m-HfO2, Ti-Y pair (Ti_Hf–Y_Hf) by hybrid DFT (HSE06) (remark: the host may rearrange around Ti_Hf–Y_Hf(+1)) → total magnetic moment in charge state +1 2 μB